{"formula": "NaCuSe", "sg": "P63/mmc", "xc": "HSE06 hybrid DFT", "calculated band gap E_g [eV]": 1.18}
{"formula": "monoclinic Li2MgI4", "sg": "P2/m", "xc": "GW (G₀W₀@r2SCAN)", "calculated band gap E_g [eV]": 4.38}